Computed values

When ScIn2GaO6 [P-6m2] is calculated with PBEsol, the static k value is 14.9. When CdHgSTe [R3m] is calculated with MACE-MPA-0 (machine-learned potential), the cell volume per atom is 31.7 Å3/atom. When Mo2AsP [Imm2] is calculated with PBEsol, the density of states N(E) averaged over approximately E_F ± 0.2 eV is 0.662 states/eV per atom, the mean Fermi speed is 3.565 10⁵ m/s, the Hill shear modulus is 102.0 GPa, the E_Hill is 265.0 GPa, the isotropically averaged Drude plasma energy is 4.196 eV and the orientation-averaged ρλ product is 11.76 10⁻¹⁶ Ω m². When SrSn3Se4 [Cmmm] is calculated with PBEsol, the K_0 is 53 GPa. We ran HSE06 on NbIrSi [F-43m] and found that its calculated lowest direct bandgap is 1.770 eV. We ran LDA on YSeI [Pmmn] (-3% biaxial strain in the (001) plane, other dimensions held) and found that its lowest ω_opt(Γ) (< 0 if imaginary) is 36.15 cm⁻¹. When MoSTe [R3m] (+2% biaxial strain in the (0001) plane, other dimensions held) is calculated with rev-vdW-DF2, the total energy per atom referenced to zero strain is 10.36 meV atom⁻¹ and the average in-plane stress (tensile positive) is 3.871 GPa. We ran r2SCAN on K2MnCl5Br [I4mm] and found that its cell volume per atom is 26.2 Å3/atom. When Al4O4I3Br [Cm] is calculated with r2SCAN+D3(BJ), the lowest ω_opt(Γ) (< 0 if imaginary) is -54.87 cm⁻¹. When Sc2YGaN4 [C2/m] is calculated with r2SCAN, the average of the 6 shortest interatomic distances from the Y site is 2.345 Å. When AgHg2GaSe3S [Cm] is calculated with MS0 (remark: doubtful: it includes the strain energy of another functional's geometry), the formation energy from the elements is -0.33 eV atom⁻¹. When LaGdY2Bi2 [C2/m] is calculated with SevenNet-0 (machine-learned potential), the highest Gamma-point phonon wavenumber of the calculated cell is 116.0 cm⁻¹ and the mixing enthalpy with respect to I4/mmm LaYBi and I4/mmm GdYBi is 9.879 meV atom⁻¹. When AlBN2 [P-4m2] (-0.75% biaxial strain in the (110) plane) is calculated with TM, the total energy per atom referenced to zero strain is 1.392 meV atom⁻¹ and the average in-plane stress (tensile positive) is -3.511 GPa. We ran MS-B86bl on ZnAlAsS [R3m] and found that its cell volume per atom is 21.8 Å3/atom. We ran PET-OMAD-S+D3(BJ) (machine-learned potential) on LiPbBi [P4/nmm] and found that its K_0 is 43 GPa. We ran LDA on RhPd3 [I4/mmm] (on the lattice of RhCu3) and found that its density of states N(E) averaged over approximately E_F ± 0.2 eV is 1.607 states/eV per atom and its mean Fermi speed is 3.181 10⁵ m/s.